| formula | space group | case | method | remark | result |
|---|---|---|---|---|---|
| rhombohedral Hg2Zn2Se3Te | R3m | neutral missing Zn atom (site 2 of 2), supercell size: 32 atoms, reference: pure elements | r²SCAN+D4 | doubtful: it includes the strain energy of another functional's geometry | formation energy 2.44 eV |
| tetragonal NbVGe2Sb2 | P4mm | Zr-on-Nb substitution, 1 in every 4 substituted | HSE06 | - | density of states within about 0.4 eV of the Fermi level 0.234 states/eV per atom |